DFT results

We ran r2SCAN with hybrid band edges on amorphous Al0.9Zr0.1O0.94N0.4 on 4H-SiC (remark: a learned potential made the glass; this method failed a lab check: barrier for electrons) and found that its electron barrier is 0.578 eV.
We ran r2SCAN with hybrid band edges on an a-Y₂O₃ gate dielectric on GaN (remark: a learned potential made the glass; this method failed a lab check: barrier for electrons) and found that its electron barrier is 1.43 eV.
We ran r2SCAN with HSE06 band edges on the TaB₂/CdSe(0001̄) contact (remark: this method failed a lab check: a barrier's change between two contacts on one III–V crystal; this method failed a lab check: a barrier's change between two nitrides or other such compounds on Si or Ge) and found that its electron barrier is 0.493 eV and its hole barrier is 0.922 eV.
When orthorhombic MgGeN₂(010) contacted by TaN(101̄1) [P6̄2m] is calculated with r2SCAN+rVV10 with HSE06 band edges (remark: this method failed a lab check: a barrier's change between two metals on one substrate), the electron barrier is 1.90 eV and the hole barrier is 2.26 eV.
When Pm-3m YB6(110) on F-43m BAs(110) is calculated with r2SCAN+rVV10 with HSE06 band edges (remark: this method failed a lab check: a barrier's change between two metals on one substrate), the electron barrier is 1.23 eV and the hole barrier is 0.520 eV.
When Ni on CdSe(000-1) is calculated with r2SCAN with HSE06 band edges (remark: this method failed a lab check: a barrier's change between two contacts on one III–V crystal; this method failed a lab check: a barrier's change between two nitrides or other such compounds on Si or Ge), the electron barrier is 0.338 eV and the hole barrier is 1.08 eV.
We ran r2SCAN+rVV10 with HSE06 band edges on zinc-blende AlSb(111)A contacted by cubic YbHg(111), fit 3 (remark: this method failed a lab check: a barrier's change between two metals on one substrate) and found that its electron barrier is 1.07 eV and its hole barrier is 0.489 eV.
When cubic ZnGa₂O₄(100) contacted by fcc Au(100) is calculated with r2SCAN+rVV10 with HSE06 band edges (remark: this method failed a lab check: a barrier's change between two metals on one substrate), the electron barrier is 0.419 eV and the hole barrier is 4.00 eV.
When 4H SiC(112̄0) contacted by fcc Au(111), fit 2 is calculated with r2SCAN+rVV10 with HSE06 band edges (remark: this method failed a lab check: a barrier's change between two metals on one substrate), the electron barrier is 1.57 eV and the hole barrier is 1.57 eV.
We ran r2SCAN+rVV10 with HSE06 band edges on zinc-blende BeTe(110) contacted by tetragonal TiAl(101) (remark: this method failed a lab check: a barrier's change between two metals on one substrate) and found that its electron barrier is 1.16 eV and its hole barrier is 1.22 eV.
When hexagonal BeO(101̄0) contacted by orthorhombic PtGe(011) is calculated with r2SCAN+rVV10 with HSE06 band edges (remark: this method failed a lab check: a barrier's change between two metals on one substrate), the electron barrier is 5.25 eV and the hole barrier is 4.34 eV.
When tetragonal LiOH(001) contacted by hexagonal Ti(0001) is calculated with r2SCAN+rVV10 with HSE06 band edges (remark: this method failed a lab check: a barrier's change between two metals on one substrate), the electron barrier is 1.59 eV and the hole barrier is 4.60 eV.